DFT results

Ti4MoSe8 (C2/m)
functional: PET-OMat-S (machine-learned potential)
ΔEf: -1.01 eV/atom

B4NP2As (P3m1)
functional: GFN1-xTB (tight binding)
calculated bandgap energy: 0.00 eV

selenium monosulfide (P1)
functional: rev-vdW-DF2
remark: doubtful: it relaxed to a cell whose proportions differ from the given one's by over 8%
calculated direct band gap: 1.238 eV

Al2B2P3N (P3m1)
functional: GGA-PBEsol
remark: without LO-TO splitting
ω_max(Γ): 736 1/cm

Nb3V2W3 (Immm)
functional: GGA-PBEsol
remark: without LO-TO splitting
ω_max(Γ): 269 1/cm

Ti4IrRh3As4 (P-43m)
functional: vdW-DF-cx
hole effective mass mh* harmonically averaged over directions: 0.528 m_0

Ti7Te (Fm-3m), at 9 gigapascals
functional: r²SCAN
average DOS within approximately ±0.2 eV of the Fermi level: 1.185 states/eV per atom

zinc-blende ZnTe, +3.6% shear deformation between [110] and [001]
functional: GGA-PBEsol
hole effective mass mh* harmonically averaged over directions: 0.195 m_0
E_strain: 3.649 meV/atom
shearing stress: 1.162 GPa
expt.: unstrained ZnTe (F-43m): hole mass = 0.6 m_e (300 K)